At the HSE06-D3(BJ)//r²SCAN+rVV10 level, bis(ethylcyclopentadienyl)ruthenium adsorbed on a full inhibitor layer of (dimethylamino)trimethylsilane (bound by SiMe3(NMe2) + H* → SiC3H9* + C2H7N; 3.3 per nm²) on Si$_{0.5}$Ge$_{0.5}$(100) with Si–Ge dimers each carrying OH on the Si and H on the Ge, the OH alternating sides along the row (supercell area of 1.22 nm²) (remark: not checked against measurements; one random arrangement of the alloy) shows a molecular adsorption energy (negative if bound) of -0.58 eV.

According to rev-vdW-DF2//r²SCAN+rVV10, bis(ethylcyclopentadienyl)ruthenium adsorbed on a full inhibitor layer of aniline (bound by aniline → C6H6N* + ½ H2; 3.9 per nm²) on Mo(110) with a (2×1) overlayer of 0.5 ML O in threefold hollow sites (supercell area of 1.82 nm²) (remark: not checked against measurements) has a molecular adsorption energy (negative if bound) of -0.60 eV.

According to optB88-vdW//r²SCAN+rVV10, Hf(NO3)4 adsorbed on a full inhibitor layer of butanethiol (bound by BuSH → C4H9S* + ½ H2; 6.1 per nm²) on bare W(110) slab (supercell area of 1.48 nm²) (remark: not checked against measurements; the adsorbed precursor is ionized, so this holds only at about one per cell) has a molecular adsorption energy (negative if bound) of -1.05 eV.

According to rev-vdW-DF2//r²SCAN+rVV10, bis(ethylcyclopentadienyl)ruthenium adsorbed on a full inhibitor layer of benzoic acid (bound by PhCOOH → C7H5O2* + ½ H2; 1.9 per nm²) on bare Ru(0001) slab (supercell area of 1.57 nm²) (remark: not checked against measurements) has a molecular adsorption energy (negative if bound) of -0.84 eV.

According to optB88-vdW//r²SCAN+rVV10, (cyclopentadienyl)indium adsorbed on a full inhibitor layer of (dimethylamino)trimethylsilane (bound by SiMe3(NMe2) + H* → SiC3H9* + C2H7N; 2.5 per nm²) on amorphous HfO$_{2}$ surface with an OH density of 6.7 nm⁻² (supercell area of 1.19 nm²) (remark: not checked against measurements; one patch of a glass that a learned potential made) has a molecular adsorption energy (negative if bound) of -0.81 eV.

According to r²SCAN+rVV10, MoCl5 adsorbed on a full inhibitor layer of diethyl sulfide (bound by Et2S → C2H5S* + C2H5*; 2.2 per nm²) on pristine TiN(100) (supercell area of 1.78 nm²) (remark: not checked against measurements) has a molecular adsorption energy (negative if bound) of -3.63 eV.

According to optB88-vdW//r²SCAN+rVV10, hydridodimethylaluminium adsorbed on a full inhibitor layer of aniline (bound by aniline → C6H6N* + ½ H2; 5.4 per nm²) on bare Cu(111) slab (supercell area of 1.48 nm²) (remark: not checked against measurements) has a molecular adsorption energy (negative if bound) of -0.47 eV.

At the r²SCAN+rVV10 level, HfCl4 adsorbed on a full inhibitor layer of octylphosphonic acid (bound by OctPO3H2 + NH2* → PC8H18O3* + NH3; 4.3 per nm²) on amorphous Si$_{3}$N$_{4}$ film surface with NH$_{2}$ and NH site densities of 4.3 and 4.3 nm⁻², respectively (supercell area of 1.16 nm²) (remark: not checked against measurements; one patch of a glass that a learned potential made; the slab has a lower form) shows a molecular adsorption energy (negative if bound) of -0.44 eV.

According to HSE06-D3(BJ)//r²SCAN+rVV10, GaCl3 adsorbed on a full inhibitor layer of (dimethylamino)trimethylsilane (bound by SiMe3(NMe2) + H* → SiC3H9* + C2H7N; 2.8 per nm²), less one molecule per cell, on amorphous SiO2 with 4.1 OH per nm² (1.45 nm² cell) (remark: not checked against measurements; one patch of a glass that a learned potential made; the slab has a lower form) has a molecular adsorption energy (negative if bound) of -1.11 eV.

According to HSE06-D3(BJ)//r²SCAN+rVV10, Mo(CO)6 adsorbed on a full inhibitor layer of butyltrihydroxysilane (bound by Si(nBu)(OH)3 + OH* → SiC4H11O3* + H2O; 3.6 per nm²) on amorphous Al$_{2}$O$_{3}$ surface with an OH density of 7.2 nm⁻² (supercell area of 1.11 nm²) (remark: not checked against measurements; one patch of a glass that a learned potential made; the reference layer relaxed to a lower form; the slab has a lower form) has a molecular adsorption energy (negative if bound) of -0.55 eV.

At the rev-vdW-DF2//r²SCAN+rVV10 level, HfCl4 adsorbed on a full inhibitor layer of trimethoxy(propyl)silane (bound by Si(nPr)(OMe)3 + H* → SiC5H13O2* + CH4O; 2.0 per nm²), less one molecule per cell, on amorphous WO3 with 4.1 OH per nm² (a model of tungsten's native oxide) (1.46 nm² cell) (remark: not checked against measurements; one patch of a glass that a learned potential made) shows a molecular adsorption energy (negative if bound) of -1.30 eV.

At the rev-vdW-DF2//r²SCAN+rVV10 level, H2 adsorbed on hydroxylated monoclinic ZrO2(-111), with 4.5 bridging OH per nm², carrying the product of O-H* + Ru(cymene)(chd) → O-Ru(cymene)(chd·H)* (supercell area of 1.33 nm²) (remark: not checked against measurements) shows a molecular adsorption energy (negative if bound) of -0.08 eV.

At the rev-vdW-DF2//r²SCAN+rVV10 level, H2O adsorbed on a full inhibitor layer of acetic acid (bound by AcOH + OH* → C2H3O2* + H2O; 4.1 per nm²) on amorphous MoO$_{3}$, OH coverage 4.1 nm⁻² (native MoOx model) (supercell area of 1.46 nm²) (remark: r2SCAN+rVV10 missed its lab check on layers' densities and losses; one patch of a glass that a learned potential made) shows a molecular adsorption energy (negative if bound) of -0.38 eV.

According to optB88-vdW//r²SCAN+rVV10, tetrakis(dimethylamido)hafnium adsorbed on a full inhibitor layer of aniline (bound by aniline → C6H6N* + ½ H2; 3.9 per nm²), less one molecule per cell, on bare c-TaN(100) (distorted) (supercell area of 1.54 nm²) (remark: not checked against measurements; its electronic state is in doubt; the ideal slab's distortion is peculiar to this cell) has a molecular adsorption energy (negative if bound) of -1.25 eV.

At the rev-vdW-DF2//r²SCAN+rVV10 level, bis(ethylcyclopentadienyl)ruthenium adsorbed on a full inhibitor layer of acetylacetone (enol) (bound by Hacac + OH* → C5H7O2* + H2O; 2.5 per nm²) on disordered RuO2 layer on Ru(0001), with 3.8 OH per nm² (a model of ruthenium's native oxide) (1.57 nm² cell) (remark: not checked against measurements; its electronic state is in doubt; one patch of a glass that a learned potential made) shows a molecular adsorption energy (negative if bound) of -1.14 eV.

According to r²SCAN+rVV10, Mo(CO)6 adsorbed on pristine TiC(100) (supercell area of 1.21 nm²) (remark: not checked against measurements) has a molecular adsorption energy (negative if bound) of -1.52 eV.